First-principles data

We ran r²SCAN on Cu4TeSe5 (I4/m) and found that its reflectance at 589 nm is 60.65 %, its refractive index at 589 nm is 2.592, its extinction coefficient at 589 nm is 3.666, its refractive index at 193 nm is 1.229 and its extinction coefficient at 193 nm is 1.619. When AgSc₂AlO₅ (P3m1, No. 156) is calculated with r2SCAN+rVV10, the reflectance at 589 nm is 15.72 %, the refractive index at 589 nm is 2.193, the extinction coefficient at 589 nm is 0.461, the refractive index at 193 nm is 2.529 and the extinction coefficient at 193 nm is 0.827. We ran v2-sregTM on V₅RhGa₂ (P-4m2, No. 115) and found that its reflectance at 589 nm is 61.61 %, its refractive index at 589 nm is 3.375, its extinction coefficient at 589 nm is 4.004, its refractive index at 193 nm is 1.303 and its extinction coefficient at 193 nm is 2.209. When RhSeSO₈ (Cm, No. 8) is calculated with rev-vdW-DF2, the reflectance at 589 nm is 15.16 %, the refractive index at 589 nm is 2.246, the extinction coefficient at 589 nm is 0.231, the refractive index at 193 nm is 1.455 and the extinction coefficient at 193 nm is 0.722. We ran r²SCAN on YFeGa (P4/nmm, No. 129) (+2% biaxial strain in the (110) plane, other dimensions held) and found that its reflectance at 589 nm is 46.27 %, its refractive index at 589 nm is 2.599, its extinction coefficient at 589 nm is 2.529, its refractive index at 193 nm is 1.494 and its extinction coefficient at 193 nm is 1.856. We ran r²SCAN on NiAg8 (I4/mmm) (+6.75% shear strain between [001] and [100]) and found that its reflectance at 589 nm is 83.00 %, its refractive index at 589 nm is 0.937, its extinction coefficient at 589 nm is 4.277 and its extinction coefficient at 193 nm is 1.397. We ran r²SCAN on MgSn3Se3Te (Pmm2) and found that its reflectance at 589 nm is 53.43 %, its refractive index at 589 nm is 4.580, its extinction coefficient at 589 nm is 2.863, its refractive index at 193 nm is 1.251 and its extinction coefficient at 193 nm is 1.612. When Cr (Im-3m) (-1% biaxial strain in the (001) plane) is calculated with OFR2, the reflectance at 589 nm is 63.90 %, the refractive index at 589 nm is 4.950, the extinction coefficient at 589 nm is 4.410, the refractive index at 193 nm is 0.568 and the extinction coefficient at 193 nm is 2.389. In experiments on unstrained Cr (Im-3m), the refractive index is 3.215 (at 564 nm). When Sr2Rh2GeSi (P4mm) is calculated with GGA-PBEsol, the reflectance at 589 nm is 44.49 %, the refractive index at 589 nm is 2.094, the extinction coefficient at 589 nm is 2.348, the refractive index at 193 nm is 1.479 and the extinction coefficient at 193 nm is 1.388. When HfZr₂Pt₄As₄ (Pm, No. 6) is calculated with TPSS, the reflectance at 589 nm is 50.75 %, the refractive index at 589 nm is 4.093, the extinction coefficient at 589 nm is 2.703, the refractive index at 193 nm is 2.084 and the extinction coefficient at 193 nm is 2.175. We ran r²SCAN on Ca2MoO4 (Cmce) (at 8 GPa) (remark: doubtful: two programs disagree under PBEsol) and found that its reflectance at 589 nm is 0.437 % and its refractive index at 589 nm is 1.063. We ran r2SCAN+rVV10 on Ru2As3N (Pm) and found that its reflectance at 589 nm is 47.42 %, its refractive index at 589 nm is 4.778, its extinction coefficient at 589 nm is 1.721, its refractive index at 193 nm is 1.738 and its extinction coefficient at 193 nm is 2.731. When CuAu-type CuInS₂ (+1.6% biaxial strain in the (001) plane, other dimensions held) is calculated with GGA-PBEsol, the reflectance at 589 nm is 25.71 %, the refractive index at 589 nm is 2.803, the extinction coefficient at 589 nm is 0.794, the refractive index at 193 nm is 1.893 and the extinction coefficient at 193 nm is 1.670. Experimentally, unstrained CuInS2 (chalcopyrite, I-42d) has a refractive index of 2.6. We ran HSE12 on Hg4Se3S (Pm) (remark: doubtful: the cells may differ in a second way, such as a distortion that only some of them made, so their differences needn't come from the stated change) and found that its reflectance at 589 nm is 24.01 %. When α-Ta₂C (+3.38% shear strain between [1-100] and [0001]) is calculated with GGA-PBEsol (remark: doubtful: two programs disagree under PBEsol), the reflectance at 589 nm is 47.36 %, the extinction coefficient at 589 nm is 2.549 and the extinction coefficient at 193 nm is 2.065. We ran GGA-PBEsol on AgNiS2 (P63/mmc) (+2.25% biaxial strain in the (0001) plane, other dimensions held) and found that its reflectance at 589 nm is 51.23 %, its refractive index at 589 nm is 2.700, its extinction coefficient at 589 nm is 2.908, its refractive index at 193 nm is 1.619 and its extinction coefficient at 193 nm is 0.950. When LaLu₂TaO₇ (Cmcm, No. 63) is calculated with HSE06+BSE, the reflectance at 589 nm is 13.53 % and the refractive index at 589 nm is 2.164. When CdCuMg₂O₄ (Pmm2, No. 25) is calculated with rev-vdW-DF2, the reflectance at 589 nm is 19.05 %, the refractive index at 589 nm is 2.464, the extinction coefficient at 589 nm is 0.419, the refractive index at 193 nm is 1.491 and the extinction coefficient at 193 nm is 0.950. We ran r²SCAN on Ti₂Ni₇ (C2/m, No. 12) and found that its reflectance at 589 nm is 62.27 %, its refractive index at 589 nm is 3.397, its extinction coefficient at 589 nm is 4.084, its refractive index at 193 nm is 0.813 and its extinction coefficient at 193 nm is 2.001. We ran MS-B86bl on Co₃Pt₂PdNi₂ (Pmmm, No. 47) and found that its reflectance at 589 nm is 69.07 %, its refractive index at 589 nm is 2.634, its extinction coefficient at 589 nm is 4.567, its refractive index at 193 nm is 1.211 and its extinction coefficient at 193 nm is 1.633. When Ru₂CoNiAl₄ (P4/mmm, No. 123) is calculated with OFR2, the reflectance at 589 nm is 46.01 %, the refractive index at 589 nm is 2.292, the extinction coefficient at 589 nm is 2.479, the refractive index at 193 nm is 2.422 and the extinction coefficient at 193 nm is 1.755. We ran AM05 on Ni3Pb (Pm-3m) (on the lattice of Pd3Pb) (remark: doubtful) and found that its reflectance at 589 nm is 47.58 %, its refractive index at 589 nm is 2.817, its extinction coefficient at 589 nm is 2.632, its refractive index at 193 nm is 0.948 and its extinction coefficient at 193 nm is 1.877. When Co4N (Pm-3m) (at 16 GPa) is calculated with vdW-DF2, the reflectance at 589 nm is 56.43 %, the refractive index at 589 nm is 2.542, the extinction coefficient at 589 nm is 3.285, the refractive index at 193 nm is 1.120 and the extinction coefficient at 193 nm is 2.264. We ran rMS-RPBEl on Pb₃HgTe₄ (P4/mmm, No. 123) (at 2 GPa) and found that its reflectance at 589 nm is 65.50 %, its refractive index at 193 nm is 1.467 and its extinction coefficient at 193 nm is 1.612. We ran r²SCAN on Ta₆GaSi (P-6m2, No. 187) and found that its reflectance at 589 nm is 57.13 %, its refractive index at 589 nm is 3.645, its refractive index at 193 nm is 1.858 and its extinction coefficient at 193 nm is 2.527. We ran r²SCAN on Mn₆Bi₂P (P-62m, No. 189) and found that its reflectance at 589 nm is 56.97 %, its refractive index at 589 nm is 2.454, its extinction coefficient at 589 nm is 3.298, its refractive index at 193 nm is 1.551 and its extinction coefficient at 193 nm is 2.039. When Zr₄PdPt₃Ge₄ (Pm, No. 6) is calculated with GGA-PBEsol, the reflectance at 589 nm is 50.30 %, the refractive index at 589 nm is 3.768, the extinction coefficient at 589 nm is 2.755, the refractive index at 193 nm is 1.948 and the extinction coefficient at 193 nm is 2.279. We ran GGA-PBEsol on BaAu₂Al₂ (I4/mmm, No. 139) (at 0.5 GPa) and found that its reflectance at 589 nm is 66.93 %, its refractive index at 589 nm is 1.584, its extinction coefficient at 589 nm is 3.533, its refractive index at 193 nm is 0.897 and its extinction coefficient at 193 nm is 1.800. When Ti₄AgAl₅ (P4/mmm, No. 123) (+2.4% uniaxial strain along [001]) is calculated with GGA-PBEsol, the reflectance at 589 nm is 52.03 %, the refractive index at 589 nm is 3.288, the extinction coefficient at 589 nm is 3.005, the refractive index at 193 nm is 1.222 and the extinction coefficient at 193 nm is 2.586. When Ba₄Al₂Ge₂AsP (Pm, No. 6) is calculated with r2SCANh (remark: doubtful), the reflectance at 589 nm is 32.89 %, the refractive index at 589 nm is 3.385, the extinction coefficient at 589 nm is 0.973 and the refractive index at 193 nm is 1.411. When K2NiF4-type Ca₂GeO₄ (I4/mmm, No. 139) is calculated with HSE06+BSE, the reflectance at 589 nm is 10.38 % and the refractive index at 589 nm is 1.951. We ran r²SCAN on WPtS₃Se (Pm, No. 6) and found that its reflectance at 589 nm is 37.70 %, its refractive index at 589 nm is 2.741, its extinction coefficient at 589 nm is 1.898, its refractive index at 193 nm is 1.904 and its extinction coefficient at 193 nm is 1.762.